## Ba2NiH4 (C2/c)
r2SCAN results
nickel electric field gradient (V_zz): -2.19 ×10²¹ V/m²
asymmetry parameter of the electric field gradient at Ni: 0.17
unsigned quadrupole coupling constant (QCC) of Ni: 8.56 MHz
highest Ni NQR frequency: 4.30 MHz

## CsHSeO3 (P-1)
r2SCAN results
cesium electric field gradient (V_zz): -4.77 ×10²¹ V/m²
asymmetry parameter of the electric field gradient at Cs: 0.98
unsigned quadrupole coupling constant (QCC) of Cs: 0.395 MHz
highest Cs NQR frequency: 0.076 MHz
hydrogen electric field gradient (V_zz): 2.86 ×10²¹ V/m²
asymmetry parameter of the electric field gradient at H: 0.14

## La2Co2SnGeC (Cm)
r2SCAN results
carbon electric field gradient (V_zz): -3.46 ×10²¹ V/m²
asymmetry parameter of the electric field gradient at C: 0.11

## Ba-Rh-Sn compound BaRh2Sn2 (I4/mmm)
r2SCAN results
barium electric field gradient (V_zz): -10.5 ×10²¹ V/m²
asymmetry parameter of the electric field gradient at Ba: 0.00
unsigned quadrupole coupling constant (QCC) of Ba: 60.1 MHz
highest Ba NQR frequency: 30.0 MHz
rhodium electric field gradient (V_zz): -2.09 ×10²¹ V/m²
asymmetry parameter of the electric field gradient at Rh: 0.00